Formula & System & Method & Result \\
\hline
corundum (aluminum oxide) & Hf$_\text{Al}$–Vac$_\text{O}$ center, q = -2, S = 1/2, approximately C1 symmetry & PBEsol on HSE06 geometries & integrated spin density summed over all Al sites 0.32 electrons; integrated spin density summed over all Hf sites 0.40 electrons; integrated spin density summed over all O sites 0.28 electrons \\
wurtzite aluminum nitride & Zr$_\text{Al}$–H$_\text{i}$ center, spin-1/2 center with charge -1, near-Cs symmetry & DD-PBE0 on HSE06 geometries & integrated spin density summed over all Al sites 0.18 electrons; integrated spin density summed over all H sites 0.07 electrons; integrated spin density summed over all N sites 0.23 electrons; integrated spin density summed over all Zr sites 0.52 electrons \\
rutile tin dioxide & Al$_\text{Sn}$–Ga$_\text{Sn}$ center, spin-1/2 center with charge -1, near-Cs symmetry & PBEsol on HSE06 geometries & integrated spin density summed over all Al sites -0.01 electrons; integrated spin density summed over all Ga sites -0.01 electrons; integrated spin density summed over all O sites 1.03 electrons; integrated spin density summed over all Sn sites -0.02 electrons \\